Computed values

* clean (-111) surface of monoclinic ZrO2, ordered monolayer of the alcohol C4H10O (R-OH → RO* + H*, R = butyl, H* on a surface anion), molecules packed at 4.51 per nm², 2 to a cell: rev-vdW-DF2 (remark: this kind of calculation missed its lab check; such tilts were far too large; protons moved, so the layer isn't quite the equation's product) tail tilt ⟨θ⟩ from the surface normal 19.5 degrees
* bare Ta(110) surface, ordered monolayer of the carboxylic acid C8H8O2 (R-COOH → RCOO* + ½ H2, R = benzyl), molecules packed at 3.72 per nm², 2 to a cell: rev-vdW-DF2 (remark: this kind of calculation missed its lab check; such tilts were far too large; a carboxylate has bent over, and binds through its carbon too) tail tilt ⟨θ⟩ from the surface normal 40 degrees
* bare Ir(111) surface, ordered monolayer of the phosphonic acid C12H24F3O3P (R-PO(OH)2 → RPO3H* + ½ H2, R = 12,12,12-trifluorododecyl), molecules packed at 4.49 per nm², 2 to a cell: rev-vdW-DF2 (remark: this kind of calculation missed its lab check; such tilts were far too large) tail tilt ⟨θ⟩ from the surface normal 36.5 degrees
* hydrogen-terminated silicon (111) surface with a single hydrogen atom on every outermost silicon atom, ordered monolayer of the alkene C13H27N (Si-H* + R-CH=CH2 → Si-CH2CH2R*, R = 11-aminoundecyl), molecules packed at 3.91 per nm², 2 to a cell: rev-vdW-DF2 (remark: this kind of calculation missed its lab check; such tilts were far too large) tail tilt ⟨θ⟩ from the surface normal 50 degrees
* bare CoSi2(111), ending in a Si-Co-Si trilayer, ordered monolayer of the phosphonic acid C18H39O3P (R-PO(OH)2 → RPO3H* + ½ H2, R = octadecyl), molecules packed at 4.1 per nm², 2 to a cell: rev-vdW-DF2 (remark: this kind of calculation missed its lab check; such tilts were far too large; a proton has passed between the heads, so the equation gives their average form; includes a rearrangement of the surface) tail tilt ⟨θ⟩ from the surface normal 44 degrees
* hydroxylated monoclinic-phase HfO2 (001), bridging OH density 7.6 per nm², ordered monolayer of the aminosilane C16H37NSi (O-H* + R-SiMe2(NMe2) → O-SiMe2R* + HNMe2, R = dodecyl), molecules packed at 2.53 per nm², 2 to a cell: rev-vdW-DF2 (remark: this kind of calculation missed its lab check; such tilts were far too large) tail tilt ⟨θ⟩ from the surface normal 59 degrees
* bare β-Ga2O3(010), ordered monolayer of the carboxylic acid C11H5F17O2 (R-COOH → RCOO* + H*, R = 1H,1H,2H,2H-perfluorodecyl, H* on a surface anion), 2.91 molecules per nm², 2 per cell: rev-vdW-DF2 (remark: this kind of calculation missed its lab check; such tilts were far too large) tail tilt ⟨θ⟩ from the surface normal 44 degrees
* bare (1-102) surface of α-Al2O3, ordered monolayer of the alcohol C18H38O (R-OH → RO* + H*, R = octadecyl, H* on a surface anion), molecules packed at 2.74 per nm², 2 to a cell: rev-vdW-DF2 (remark: this kind of calculation missed its lab check; such tilts were far too large) tail tilt ⟨θ⟩ from the surface normal 61.5 degrees
* uncoated rutile-phase TiO2(110), ordered monolayer of the carboxylic acid C13H23F3O2 (R-COOH → RCOO* + H*, R = 12,12,12-trifluorododecyl, H* on a surface anion), molecules packed at 3.92 per nm², 3 to a cell: rev-vdW-DF2 (remark: this kind of calculation missed its lab check; sensitive to the slab's thickness; such tilts were far too large; not every molecule is bonded to the surface; protons moved, so the layer isn't quite the equation's product) tail tilt ⟨θ⟩ from the surface normal 42.7 degrees
* bare Rh(111) surface, ordered monolayer of the phosphonic acid C11H23O3P (R-PO(OH)2 → RPO3H* + ½ H2, R = undec-10-enyl), molecules packed at 4.6 per nm², 2 to a cell: rev-vdW-DF2 (remark: this kind of calculation missed its lab check; such tilts were far too large) tail tilt ⟨θ⟩ from the surface normal 32 degrees
* bare tetragonal SrTiO3(001), SrO-ended, ordered monolayer of the phosphonic acid C4H11O3P (R-PO(OH)2 → RPO3H* + H*, R = butyl, H* on a surface anion), molecules packed at 2.2 per nm², 2 to a cell: rev-vdW-DF2 (remark: this kind of calculation missed its lab check; such tilts were far too large; protons moved, so the layer isn't quite the equation's product; includes a rearrangement of the surface) tail tilt ⟨θ⟩ from the surface normal 94.5 degrees
* bare AlN(10-10), ordered monolayer of the carboxylic acid C19H38O2 (R-COOH → RCOO* + H*, R = octadecyl, H* on a surface anion), 2.59 molecules per nm², 2 per cell: rev-vdW-DF2 (remark: this kind of calculation missed its lab check; such tilts were far too large) tail tilt ⟨θ⟩ from the surface normal 62 degrees
* hydroxylated α-quartz SiO2(0001) (9.7 geminal silanols/nm²), ordered monolayer of the silanetriol C11H27NO3Si (O-H* + R-Si(OH)3 → O-Si(OH)2R* + H2O, R = 11-aminoundecyl), molecules packed at 3.25 per nm², 2 to a cell: rev-vdW-DF2 (remark: this kind of calculation missed its lab check; such tilts were far too large; the silanes aren't cross-linked) tail tilt ⟨θ⟩ from the surface normal 54 degrees